Computed values

hexagonal N26OV27 (P-6m2, hexagonal), NSP calculation by r²SCAN => formation energy -1.4 eV per atom
monoclinic Hf3O8Sn (P2, monoclinic) by r²SCAN => formation energy -3.3 eV per atom
cubic Ca3MgSe4 (Pm-3m, cubic) by r2SCAN+rVV10 => formation energy -2.1 eV per atom
monoclinic ordered Sb2Te1.5Se1.5 (Cm, monoclinic) by r2SCAN+rVV10 => formation energy -0.2 eV per atom
Cu6TeS2 (Fd-3m) by r2SCAN+rVV10 => formation energy 0.0 eV per atom
CsMo4N5 (P4/mmm) by r²SCAN => formation energy -0.2 eV per atom
NaIr4Si4 (P4/mmm) by r²SCAN => formation energy -0.6 eV per atom
Mg2ZnTe3 (Cc) by r2SCAN+rVV10 => formation energy -0.8 eV per atom
Ba3ZnNb32O56 (Pm) by r²SCAN => formation energy -2.7 eV per atom
tetragonal Mo5NbSi2 (P-4m2, tetragonal) by r²SCAN => formation energy -0.4 eV per atom
cubic HfPd2Zn (Fm-3m, cubic) by r²SCAN => formation energy -0.7 eV per atom
orthorhombic ordered Mg0.75Zn0.25O (Cmmm, orthorhombic) by HSE06 => formation energy -2.5 eV per atom
monoclinic Ag33Sr20 (C2/m, monoclinic) by r2SCAN+rVV10 => formation energy -0.2 eV per atom
wurtz-stannite Ag2CdS4Si by r2SCAN+rVV10 => formation energy -0.6 eV per atom
Ni3ZnGaAl (P3m1) by r²SCAN => formation energy -0.4 eV per atom
rhombohedral BrC2SSc4 (R-3m, rhombohedral) by r²SCAN => formation energy -1.4 eV per atom